r2SCAN+rVV10 run on AlGeSe (#166), at 600 K finished: κL along a = 15 W/m·K, lattice contribution to the b-axis thermal conductivity = 15 W/m·K, c-axis lattice thermal conductivity = 1.2 W/m·K
r²SCAN run on Mg3N2 (#194), at 600 K finished: κ_lat = 5.7 W/m·K, lattice thermal conductivity without isotope scattering = 5.7 W/m·K, phonon thermal conductivity for a grain size of 100 nm = 4.8 W/m·K, phonon thermal diffusivity = 1.9 mm²/s, isochoric volumetric heat capacity = 3.05 MJ/(m³ K), heat-capacity-weighted anharmonic phonon linewidth as a percentage of frequency = 5.5
r²SCAN run on BeF4Li2 (#148), at 300 K finished: κ_lat = 3.5 W/m·K, lattice thermal conductivity without isotope scattering = 3.6 W/m·K, phonon thermal conductivity for a grain size of 100 nm = 2.8 W/m·K, phonon thermal diffusivity = 1.3 mm²/s, isochoric volumetric heat capacity = 2.81 MJ/(m³ K), heat-capacity-weighted anharmonic phonon linewidth as a percentage of frequency = 2.2
r²SCAN run on AgInS4Zr (#74), at 300 K finished: κL along a = 1.6 W/m·K, lattice contribution to the b-axis thermal conductivity = 1.1 W/m·K, c-axis lattice thermal conductivity = 1.2 W/m·K
r²SCAN run on spinel Co2MnS4, at 600 K finished: κ_lat = 11 W/m·K, lattice thermal conductivity without isotope scattering = 11 W/m·K, phonon thermal conductivity for a grain size of 100 nm = 6.8 W/m·K, phonon thermal diffusivity = 4.4 mm²/s, isochoric volumetric heat capacity = 2.49 MJ/(m³ K), heat-capacity-weighted anharmonic phonon linewidth as a percentage of frequency = 1.0
r2SCAN+U run on Mo2O4Zn (#227), at 300 K finished: κ_lat = 29 W/m·K, lattice thermal conductivity without isotope scattering = 32 W/m·K, phonon thermal conductivity for a grain size of 100 nm = 14 W/m·K, phonon thermal diffusivity = 11 mm²/s, isochoric volumetric heat capacity = 2.67 MJ/(m³ K), heat-capacity-weighted anharmonic phonon linewidth as a percentage of frequency = 0.57
r²SCAN run on LiN2P (#122), at 300 K finished: κL along a = 42 W/m·K, lattice contribution to the b-axis thermal conductivity = 42 W/m·K, c-axis lattice thermal conductivity = 47 W/m·K
r2SCAN+U run on MnP2O6 (C2/c), at 600 K finished: κ_lat = 2.4 W/m·K, lattice thermal conductivity without isotope scattering = 2.4 W/m·K, phonon thermal conductivity for a grain size of 100 nm = 2.2 W/m·K, phonon thermal diffusivity = 0.81 mm²/s, isochoric volumetric heat capacity = 2.91 MJ/(m³ K), heat-capacity-weighted anharmonic phonon linewidth as a percentage of frequency = 4.9
r²SCAN run on O4SrTlV (#19), at 300 K finished: κ_lat = 0.89 W/m·K, lattice thermal conductivity without isotope scattering = 0.89 W/m·K, phonon thermal conductivity for a grain size of 100 nm = 0.80 W/m·K, phonon thermal diffusivity = 0.42 mm²/s, isochoric volumetric heat capacity = 2.10 MJ/(m³ K), heat-capacity-weighted anharmonic phonon linewidth as a percentage of frequency = 4.5
r2SCAN+rVV10 run on ordered CdTe0.25Se0.5S0.25 (#121), at 300 K finished: κ_lat = 4.1 W/m·K, lattice thermal conductivity without isotope scattering = 4.1 W/m·K, phonon thermal conductivity for a grain size of 100 nm = 1.9 W/m·K, phonon thermal diffusivity = 3.0 mm²/s, isochoric volumetric heat capacity = 1.37 MJ/(m³ K), heat-capacity-weighted anharmonic phonon linewidth as a percentage of frequency = 2.6
r2SCAN+rVV10 run on Sn2Te5 (#12), at 300 K finished: κL along a = 0.58 W/m·K, lattice contribution to the b-axis thermal conductivity = 1.7 W/m·K, c-axis lattice thermal conductivity = 0.59 W/m·K
r2SCAN+rVV10 run on HfMn2Se6 (#12), at 300 K finished: κ_lat = 6.8 W/m·K, lattice thermal conductivity without isotope scattering = 6.9 W/m·K, phonon thermal conductivity for a grain size of 100 nm = 4.0 W/m·K, phonon thermal diffusivity = 3.9 mm²/s, isochoric volumetric heat capacity = 1.74 MJ/(m³ K), heat-capacity-weighted anharmonic phonon linewidth as a percentage of frequency = 0.99
r2SCAN+U run on MoO2 (#225), at 600 K finished: κ_lat = 19 W/m·K, lattice thermal conductivity without isotope scattering = 20 W/m·K, phonon thermal conductivity for a grain size of 100 nm = 14 W/m·K, phonon thermal diffusivity = 5.2 mm²/s, isochoric volumetric heat capacity = 3.75 MJ/(m³ K), heat-capacity-weighted anharmonic phonon linewidth as a percentage of frequency = 2.4
r²SCAN run on B4O7Pb (#31), at 600 K finished: κ_lat = 5.0 W/m·K, lattice thermal conductivity without isotope scattering = 5.1 W/m·K, phonon thermal conductivity for a grain size of 100 nm = 4.4 W/m·K, phonon thermal diffusivity = 1.3 mm²/s, isochoric volumetric heat capacity = 3.89 MJ/(m³ K), heat-capacity-weighted anharmonic phonon linewidth as a percentage of frequency = 2.1
r2SCAN+U run on MnO6Ta2 (#136), at 300 K finished: κL along a = 6.9 W/m·K, lattice contribution to the b-axis thermal conductivity = 6.9 W/m·K, c-axis lattice thermal conductivity = 5.7 W/m·K
r²SCAN run on CaCr2Se4 (#10), at 300 K finished: κL along a = 7.2 W/m·K, lattice contribution to the b-axis thermal conductivity = 9.3 W/m·K, c-axis lattice thermal conductivity = 4.3 W/m·K